Simulation summary

Crystal  Symmetry  System  Functional  Remark  Result  expt.
C1 Ge1 Pb1 Si1  Pm, no. 6  +1% (001) biaxial strain  PBEsol  -  lattice constant a 6.794 Å; length of lattice vector b 3.202 Å; length of lattice vector c 8.148 Å; ρ 6.146 g/cm³; average distance from each atom to its closest neighbor 2.091 Å; shortest Ge–neighbor distance in the first coordination shell 2.370 Å  -
Co1 F8 Li2 Na3  R-3m, no. 166  -  PBE+U  -  formation energy from the elements -2.80 eV atom⁻¹  -
L11 NiCu  R-3m, no. 166  -2% (0001) biaxial strain  PBEsol  doubtful  DOS near E_F (about ±0.2 eV) 0.786 states/eV per atom; strain energy 12.07 meV/atom  -
PdPt5Ge3  Amm2  +1.8% shear strain between [100] and [001]  PBEsol  -  average distance from each atom to its closest neighbor 2.496 Å; shortest Ge–neighbor distance in the first coordination shell 2.443 Å; distance from germanium to the furthest atom in its first coordination sphere 2.804 Å  -
titania (TiO₂)  Pca2₁, no. 29  external pressure of 6 GPa  PBE  -  theoretical bandgap energy 2.70 eV  TiO2 (phase not stated) at ambient pressure: band gap 3.05 eV (at T above 800 K)
Si7 Sn1  P-43m, no. 215  -0.5% (001) biaxial strain  LDA  -  average volume per atom 21.2 Å^3/atom  -
Hf4ZnSi  I422  -1% uniaxial strain along [110]  PBE  -  DOS near E_F (about ±0.2 eV) 1.024 states/eV per atom; strain energy 0.958 meV/atom; σ_uniaxial (tensile > 0) -1.516 GPa  -
As1 In2 P1  P-4m2, no. 115  +1% (110) biaxial strain  PBE  -  lattice constant a 4.295 Å; length of lattice vector c 6.131 Å; ρ 4.928 g/cm³; average distance from each atom to its closest neighbor 2.623 Å; shortest P–neighbor distance in the first coordination shell 2.608 Å; distance from phosphorus to the furthest atom in its first coordination sphere 2.608 Å  -
Al1 C2 Sn1 Ti4  P-6m2, no. 187  shear strain of +6.75% between the [11-20] and [0001] directions  PBE  -  DOS near E_F (about ±0.2 eV) 0.372 states/eV per atom; strain energy 20.91 meV/atom; shear stress τ 6.609 GPa  -
Al3 As2 Sb1  P3m1, no. 156  -1% (0001) biaxial strain  LDA  -  theoretical bandgap energy 0.51 eV  -
InGaP2  P-4m2  -  SevenNet-l3i5 (machine-learned potential)  -  C44 42.77 GPa; Poisson's ratio (Hill) 0.259; empirical-model Hv 5.517 GPa; isotropic aggregate V_P 5.089 km s⁻¹; aggregate shear-wave velocity V_S 2.904 km s⁻¹; Θ_D (elastic) 334.9 K  -
Ag5 Cu1 Sn2  Immm, no. 71  +2.4% biaxial strain in (010), no Poisson relaxation  PBE  -  DOS near E_F (about ±0.2 eV) 0.341 states/eV per atom; strain energy 9.215 meV/atom; average in-plane normal stress (+ tensile, − compressive) 2.867 GPa  -
cubic perovskite PZO  -  -  HSE06@PBE  -  theoretical bandgap energy 3.49 eV  -
Cd2 Mg1 S5 Zn2  R3m, no. 160  -  optB88-vdW  -  hole eff. mass (directional harmonic avg.) 0.486 mₑ  -
Cd1 O2 Zn1  P3m1, no. 156  -  r2SCAN  -  formation energy from the elements -1.35 eV atom⁻¹  -
Bi1 Sc1 Se2 Te1  R3m, no. 160  -  PBE+D3(BJ)  -  average volume per atom 27.1 Å^3/atom  -
indium(I) iodide (InI)  Cmcm, no. 63  uniaxial [010] strain of -1.6%  HSE06@PBE  -  theoretical lowest direct band-gap energy E_dir 1.720 eV  -
Br6 Mg1 Sn1  -  2D slab  LDA+U  -  theoretical bandgap energy 2.14 eV  -
tungsten disulphide (WS₂)  P6₃/mmc, no. 194  -1.5% (0001) biaxial strain  LDA  -  strain energy 8.138 meV/atom; average in-plane normal stress (+ tensile, − compressive) -5.034 GPa  -
Pt1 S6 Sn1 Ta1  P3m1, no. 156  external pressure of 2 GPa  PBEsol  -  DOS near E_F (about ±0.2 eV) 0.230 states/eV per atom  -
tungsten trisulphide (WS₃)  Pm-3m, no. 221  -  r2SCAN  -  theoretical bandgap energy 0.00 eV  -
Sb3 Th5  P6₃/mcm, no. 193  external pressure of 2 GPa  PET-MAD-S 1.6 (machine-learned potential)  -  average volume per atom 29.5 Å^3/atom  -
Mg1 O4 Zn3  Pmm2, no. 25  uniaxial [100] strain of +1.6%  rigid-ion Morse (force field)  -  strain energy 0.834 meV/atom; σ_uniaxial (tensile > 0) 1.383 GPa  -
Cd1 O2 Pd1  Pmna, no. 53  -  WC  -  theoretical lowest direct band-gap energy E_dir 0.897 eV  -
Al2 As1 Ga3 P4  Cm, no. 8  uniaxial [001] strain of +3%  LDA  -  theoretical lowest direct band-gap energy E_dir 1.464 eV  -
Fe1 Ru1  Pm-3m, no. 221  -  r2SCAN  not the ground state; doubtful  formation energy from the elements 0.07 eV atom⁻¹  -
Ge1 Si1 Ti2  C2/m, no. 12  -  revPBE  -  DOS near E_F (about ±0.2 eV) 0.585 states/eV per atom; mean magnitude of the group velocity on the Fermi surface 3.724 10⁵ m/s  -
YC2  I4/mmm  -  MS2  doubtful: it includes the strain energy of another functional's geometry  formation energy from the elements 1.59 eV atom⁻¹  YC2 (tetragonal, I4/mmm): formation enthalpy -113 kJ/mol, or -0.3904 eV/atom (298 K)
Al1 As3 B1 Ga1  P3m1, no. 156  +0.8% (0001) biaxial strain  LDA  -  strain energy 1.381 meV/atom; average in-plane normal stress (+ tensile, − compressive) 1.431 GPa  -
Al2 As2 Ga1 Sb1  P3m1, no. 156  -  PET-MAD-S 1.6 (machine-learned potential)  without LO-TO splitting  ω_max(Γ) 368 cm-1  -
VSeTe  P-6m2  -  rev-vdW-DF2  -  DOS near E_F (about ±0.2 eV) 0.686 states/eV per atom; spin polarization ratio near the Fermi energy -24.09 %; maximum site-projected spin moment 0.806 μB  -
C2 Mg1 P2 Sn1  Pmm2, no. 25  -  r2SCAN  -  average volume per atom 19.0 Å^3/atom  -